We ran RPBE//r2SCAN+rVV10 on the reaction O-Hf(OMe)3* + H2O → O-Hf(OH)(OMe)2* + MeOH (co-reactant's ligand exchange; following O-H* + Hf(OMe)4 → O-Hf(OMe)3* + MeOH; the grafted Hf is bonded to two O of the surface) on hydroxylated monoclinic HfO2(-111) surface with terminal and bridging OH densities of 2.3 and 2.3 nm⁻², respectively (surface cell area 1.31 nm²) (remark: r2SCAN+rVV10 missed its lab check on barriers; the barrier may be largely the molecule's release from another site) and found that its activation energy from the adsorbed state is 0.94 eV, its TS energy vs. separated reactants is 0.36 eV, its reverse barrier from the adsorbed products is 0.26 eV and its overall activation energy, largest rise from any state to a later one, with desorption included is 0.94 eV.

When a complex of a N dopant on an O site and Zn on the Ga site in InGaZnO4 in P2/m (Ga and Zn ordered in rows, charge +1, spin 1/2, on the O site with 2 Ga and 2 Zn at a mean 1.99 Å, about Cs symmetry, nucleus: O with 1 Ga at 1.88 Å and 3 Zn at 1.96 to 2.20 Å, 3.25 Å from the atom with the most spin, mean of 2 alike) is calculated with r2SCAN on HSE06 geometries (remark: this charge is never the stable one), the CQ(¹⁷O) is 2.74 MHz and the spin-up minus spin-down electron count in the atom's Voronoi cell is 0.011 electrons.

We ran r2SCAN+rVV10 on the etch step (*O)2(*S)SiF + HF(g) + HF(g) → (*O)2SiF2 + *SH + HF(g) (HF breaking the Si-S back bond, with a second HF as the proton's relay; S in place of one of the site's O neighbours) on α-cristobalite SiO2(101) with 4.9 single silanols per nm² (1.63 nm² cell) and found that its newly formed Si–F bond distance in the product state is 1.57 Å and its newly formed S–H bond distance in the product state is 1.34 Å.

When vanadium in an interstitial position in diamond cubic Si (total magnetic moment 3 μB for q = +2 and 4 μB for q = +1) is calculated with HSE06 (remark: this level is far from its measurements; such barriers missed their lab check, and real ones can be far lower), the classical thermal barrier for hole capture from the 1D configuration-coordinate model, starting charge state +1 is 2.32 eV.